First-principles data

1. Sr4Sc4In3Ga (space group I4mm), -2% uniaxial strain along [110]: DFT-PBEsol avg. transverse strain ε_T 0.603 %
2. Sc2HfCu (space group P4/mmm), -0.5% uniaxial strain along [001]: DFT-r2SCAN avg. transverse strain ε_T 0.158 %
3. MgZnTe2 (space group P-4m2), -1.2% uniaxial strain along [001]: DFT-r2SCAN avg. transverse strain ε_T 0.451 %
4. Mg4RhPd2Au (space group R-3m), +1% uniaxial strain along [0001]: DFT-r2SCAN avg. transverse strain ε_T -0.238 %
5. InAlSb2 (space group R3m), +0.8% uniaxial strain along [11-20]: DFT-HSE06 avg. transverse strain ε_T -0.201 %
6. 8H-silicon carbide (space group P6_3mc), +3% uniaxial strain along [0001]: DFT-r2SCAN avg. transverse strain ε_T -0.201 %
7. zinc hexafluorozirconate (ZnZrF6) (space group R-3), +0.8% uniaxial strain along [0001]: DFT-PBEsol avg. transverse strain ε_T -0.314 %
8. Ag2CdVTe4 (space group I-42m), -1.5% uniaxial strain along [001]: DFT-r2SCAN avg. transverse strain ε_T 0.626 %
9. GaCl (space group Cmcm), +1.6% uniaxial strain along [001]: rVV10 avg. transverse strain ε_T -0.957 %
10. Cd2Be2S3Se (space group R3m), -1.5% uniaxial strain along [1-100]: DFT-r2SCAN avg. transverse strain ε_T 0.437 %
11. CsCuC2 (space group P4_2/mmc), +0.75% uniaxial strain along [110]: DFT-r2SCAN avg. transverse strain ε_T -0.368 %
12. ZrHf2SSe5 (space group P3m1), -0.5% uniaxial strain along [11-20]: r2SCAN+rVV10 avg. transverse strain ε_T 0.095 %
13. Mg4ZnSe5 (space group R3m), -1.5% uniaxial strain along [1-100]: DFT-HSE06 avg. transverse strain ε_T 0.490 %
14. PtNiGe2Si2 (space group R-3m), +1.2% uniaxial strain along [0001]: DFT-r2SCAN avg. transverse strain ε_T -0.498 %
15. Ag2HgSnS4 (space group I-42m), -1% uniaxial strain along [001]: DFT-r2SCAN avg. transverse strain ε_T 0.428 %
16. Pt2CoAl3 (space group P4/mmm), -1.5% uniaxial strain along [110]: DFT-r2SCAN avg. transverse strain ε_T 0.552 %
17. Ga2Se2Te (space group I4_1md), -2% uniaxial strain along [001]: DFT-r2SCAN avg. transverse strain ε_T 0.341 %
18. MgAg2SnSe4 (space group P-42m), -1.5% uniaxial strain along [001]: DFT-r2SCAN avg. transverse strain ε_T 0.623 %
19. Mo3S3Se2Te (space group P3m1), +0.8% uniaxial strain along [1-100]: r2SCAN+D3(BJ) avg. transverse strain ε_T -0.200 %
20. alpha-germanium nitride, +1.2% uniaxial strain along [11-20]: DFT-r2SCAN avg. transverse strain ε_T -0.318 %
21. Hf2TiMnAl3 (space group P6mm), -1% uniaxial strain along [11-20]: DFT-r2SCAN (remark: doubtful) avg. transverse strain ε_T 0.205 %
22. CsIrTe2 (space group R-3m), +0.75% uniaxial strain along [0001]: DFT-r2SCAN avg. transverse strain ε_T -0.139 %
23. hcp cobalt (space group P6_3/mmc), -1% uniaxial strain along [1-100]: DFT-PBEsol avg. transverse strain ε_T 0.305 %
24. CsZn4P3 (space group P4/mmm), +1.2% uniaxial strain along [001]: DFT-r2SCAN avg. transverse strain ε_T -0.191 %
25. NbMoS3Se (space group P3m1), -0.75% uniaxial strain along [11-20]: r2SCAN+D3(BJ) avg. transverse strain ε_T 0.148 %
26. Cs3AgTe (space group P63/m), -1% uniaxial strain along [0001]: DFT-r2SCAN avg. transverse strain ε_T 0.218 %
27. Ga2SeS (space group R3m), -1% uniaxial strain along [1-100]: r2SCAN+D3(BJ) avg. transverse strain ε_T 0.238 %
28. Ta2MoSe4Te2 (space group P3m1), -2.4% uniaxial strain along [11-20]: rVV10 avg. transverse strain ε_T 0.516 %
29. 2H-ScCuO2 (space group P6_3/mmc), -1% uniaxial strain along [0001]: DFT-r2SCAN avg. transverse strain ε_T 0.367 %
30. Ag2Rh5 (space group I4/mmm), +1% uniaxial strain along [001]: DFT-r2SCAN avg. transverse strain ε_T -0.293 %
31. delafossite copper gallium oxide (space group R-3m), +1.6% uniaxial strain along [0001]: DFT-r2SCAN avg. transverse strain ε_T -0.450 %
32. Al2PSb (space group R3m), +1.5% uniaxial strain along [0001]: DFT-HSE06 avg. transverse strain ε_T -0.312 %